Within B2GP-PLYP-D3(BJ)//ωB97X-D3(BJ), the gas-phase dissociative electron attachment e⁻ + SnMe(NMe2)3 → Sn(NMe2)3⁻ + CH3 (remark: not checked against measurements) is found to have a 0 K thermochemical limit for the reaction of 0.37 eV.
Within r2SCAN + T-matrix and Boltzmann transport, Sn on In's site in zinc-blende InAs [F-43m] (charge +1, no free-carrier scattering, 1e20 defects/cm³, 300 K, relaxation-time approximation) (remark: this method missed its lab check on dopants that give free carriers; the defect's scattering is probably a little low; the host's gap nearly or wholly closes in this functional) is found to have a phonon frequency at 50% thermal conductivity accumulation of 1.1 THz and a phonon mean free path at 50% cumulative thermal conductivity of 400 nm.
An In atom (with a share of the trapped electrons; neighbours O at 2.17, 2.19, 2.26, 2.30 and 2.31 Å; nearest metal In at 2.97 Å; 3.21 Å from the defect) at interstitial H (charge -1; as a hydroxyl; nearest metals Ga at 2.5 Å, Ga at 2.5 Å, Ga at 2.8 Å, Ga at 2.9 Å and In at 3.0 Å) in amorphous InGaZnO4 was studied in HSE06 on r2SCAN geometries (remark: such values missed their lab check, which had only other elements; a learned potential made the glass; metals trap two of the electrons, and in HSE06 such forms are almost never as stable as charge +1; includes a lasting rearrangement of the glass), where its ¹¹⁵In nuclear quadrupole coupling constant (C_Q) equals 131 MHz and its asymmetry parameter of the nuclear quadrupole interaction equals 0.21.
Within rev-vdW-DF2, the reaction Mo(CH2CHCH2)Cp(CO)2* + H* → MoCp(CO)2* + CH3CHCH2* on Mo(110) (remark: this method puts whole depositions too far uphill) is found to have a ΔEr (each adsorbed species calculated separately) of -0.64 eV.